NbSe4Sn, 2D sheet, strained +3% along both in-plane axes / WC / density of states within about 0.2 eV of the Fermi level 0.528 states/eV per atom